Calculated properties

Compound; Symmetry; Method; Remark; Magnetic moment per atom [μB per atom]; observed
CuGa2RhS5; P21/m, #11; r²SCAN+rVV10; -; 0.0; -
MgCr2ZrTe5; P-6m2; r²SCAN+rVV10; the magnetic order is undecided; 0.0; -
GdNbSiN4; Cmcm, #63; r²SCAN; the magnetic order is undecided; 1.0; -
BaTiO; P-1, #2; r²SCAN; -; 0.0; -
In2GeTe4; P1, #1; r²SCAN+rVV10; -; 0.0; -
tetragonal Heusler Rh2FeSb; -; r²SCAN; -; 0.9; Rh2FeSb (phase not stated): saturation moment per atom = 0.7 μB (77 K, in 7 kOe)
CrAl15C12; R3m; GGA-PBEsol; the magnetic order is undecided; 0.1; -
Sr2Pb; Pnma; r²SCAN; -; 0.0; -
Sc2WN4; I4/mmm, #139; r²SCAN; -; 0.0; -
Cu2SnO4; I41/amd, #141; HSE; -; 0.0; -
AlNb3O6; R3m, #160; r²SCAN; the magnetic order is undecided; 0.0; -
chalcopyrite MgSiP2; I-42d; HSE; -; 0.0; -